wurtzite zinc(II) oxide in #186, nitrogen atom occupying an oxygen lattice site complexed with a sulfur atom occupying an oxygen lattice site, charge 0, spin 1/2, about Cs symmetry, nucleus: Zn with 3 O at 1.96 Å and 1 S at 2.29 Å, 5.22 Å from the atom with the most spin by DD-PBE0 on HSE06 geometries (remark: the isotropic part lacks core polarization) => isotropic ⁶⁷Zn hyperfine coupling a 3.76 MHz, axial ⁶⁷Zn hyperfine coupling b (A∥ = a + 2b) 1.42 MHz